r²SCAN run on Zr4BaN6 (001) (space group No. 11) finished: ionization potential = 1.46 eV
r²SCAN run on Al2Sr2S5 (110) (space group No. 63) finished: ionization potential = 4.42 eV
r²SCAN run on In2P3N7 (101) (space group No. 113) finished: ionization potential = 5.88 eV
r²SCAN run on Cs2As3 (101) (space group No. 70) finished: ionization potential = 2.83 eV
r²SCAN run on BaZnSiO4 (space group P63), (10-10) surface finished: ionization potential = 6.06 eV
r²SCAN run on Ca3Ba2Rb2H12 (02-27) (space group No. 148) finished: ionization potential = 3.82 eV
r²SCAN run on BeZnTe2 (110) (space group No. 122) finished: ionization potential = 5.48 eV
r²SCAN run on NaAgAl2(CO3)2(OH)4 (101) (space group No. 12) finished: ionization potential = 5.37 eV